Calculated properties

tetragonal Zr5Ta3 (P4/mmm), at the lattice parameters of Ta3Nb5 by PBEsol => density of states within about 0.2 eV of the Fermi level 1.514 states/eV per atom
IrPt4 (I4/m), +2% uniaxial strain along [110] by SCAN => density of states within about 0.2 eV of the Fermi level 1.320 states/eV per atom, energy relative to the unstrained cell 3.345 meV/atom, uniaxial stress, positive in tension 3.303 GPa
tetragonal Ru2YMg2 (I4/mmm) by HSE06 => density of states within about 0.2 eV of the Fermi level 0.415 states/eV per atom, spin polarisation near the Fermi level -34.85 %, elastic constant C11 75.43 GPa, elastic constant C12 93.28 GPa, elastic constant C13 58.40 GPa, elastic constant C33 114.2 GPa
orthorhombic WB2 (Pmmn) by rev-vdW-DF2 => density of states within about 0.2 eV of the Fermi level 0.162 states/eV per atom